- clean InP(110), etch step CF4(g) → CF3 (on 1 P) + F (on 1 In) (CF4 breaking its C-F bond), 1.47 nm² cell: HSE06-D3(BJ)//r²SCAN+rVV10 (remark: not checked against measurements) activation barrier (from the adsorbed state) 2.84 eV, transition-state energy (relative to the separated reactants) 2.65 eV, reverse barrier 2.99 eV, overall barrier (largest rise from any state to a later one) 2.84 eV
- α-cristobalite SiO$_2$(101) terminated by 4.9 non-geminal single silanol groups per nm², reaction O-GeCl3* + Sb(SiMe3)3 → O-GeCl2(Sb(SiMe3)2)* + SiMe3Cl (ligand swap with a co-reactant; following O-H* + GeCl4 → O-GeCl3* + HCl; the grafted Ge is bonded to one O of the surface), 1.63 nm² cell: ωB97M-V//r²SCAN+rVV10 (remark: not checked against measurements) activation barrier (from the adsorbed state) 0.48 eV, transition-state energy (relative to the separated reactants) -0.38 eV, reverse barrier (from the adsorbed products) 1.70 eV, overall barrier (largest rise from any state to a later one, desorption included) 0.70 eV
- H/Ge(110) at a coverage of one H on every top-layer Ge atom, etch step (*Ge)(*GeH)2GeBr + HBr(g) → (*GeH)2GeBr2 + *GeH (HBr breaking the Ge-Ge back bond), 1.36 nm² cell: rev-vdW-DF2//r²SCAN+rVV10 (remark: r2SCAN+rVV10 missed its lab check on barriers) activation barrier (from the adsorbed state) 1.70 eV, transition-state energy (relative to the separated reactants) 1.46 eV, reverse barrier 1.72 eV
- hydroxylated (0001) surface of α-Al$_2$O$_3$ with a bridging OH density of 15.3 nm⁻², reaction O-H* + (O)2HfCl2* → (O)3HfCl* + HCl (later ligand exchange; following O-H* + HfCl4 → O-HfCl3* + HCl and then O-H* + O-HfCl3* → (O)2HfCl2* + HCl; the grafted Hf is bonded to two O and one OH of the surface), 1.37 nm² cell: RPBE//r²SCAN+rVV10 (remark: r2SCAN+rVV10 missed its lab check on barriers; a lower path may exist; may be largely strain; the saddle may be that of another motion) activation barrier 1.62 eV, reverse barrier (from an intermediate) 0.08 eV
- Br/Si(111) at a coverage of one Br on every top-layer Si atom, etch step (*Si)3SiBr + HCl(g) → (*Si)2SiBrCl + *SiH (HCl breaking the Si-Si back bond), 1.15 nm² cell: RPBE//r²SCAN+rVV10 (remark: r2SCAN+rVV10 missed its lab check on barriers) activation barrier (from the adsorbed state) 4.23 eV, transition-state energy (relative to the separated reactants) 4.27 eV, reverse barrier 1.45 eV, overall barrier (largest rise from any state to a later one) 4.27 eV
- amorphous HfO2 with 6.7 OH per nm², reaction O-H* + ZnEt2 → O-ZnEt* + C2H6 (first ligand exchange), 1.19 nm² cell: RPBE//r²SCAN+rVV10 (remark: r2SCAN+rVV10 missed its lab check on barriers; one patch of a glass that a learned potential made) activation barrier (from the adsorbed state) 0.23 eV, transition-state energy (relative to the separated reactants) 0.83 eV, reverse barrier (from the adsorbed products) 1.64 eV, overall barrier (largest rise from any state to a later one, desorption included) 0.83 eV
- HfF$_4$ ($\bar{1}$11), ligand transfer F* + AlCl(CH3)2 → Cl* + AlF(CH3)2, which hands Cl to a top Hf atom (originally bonded to 6 F), 1.78 nm² cell: r²SCAN+rVV10 (remark: this method missed its lab check on barriers; a higher saddle may lie on the way; a lower path may exist) activation barrier (from the adsorbed state) 0.13 eV, transition-state energy (relative to the separated reactants) -1.61 eV, reverse barrier (from the adsorbed products) 0.12 eV
- amorphous fluorinated silicon oxide (SiOF) with 7 at.% fluorine (simulation cell Si$_{36}$F$_8$O$_{68}$), reaction Si-F + H2S → Si-SH + HF of one molecule with one Si-F bond, at the bond with the lowest transition state found: r²SCAN+rVV10 (remark: barely checked against measurements; the glass is a bond-switching model; probably about 0.2 eV too low, to judge by coupled cluster on molecules) activation barrier (from the molecule's lowest state beside the bond) 1.86 eV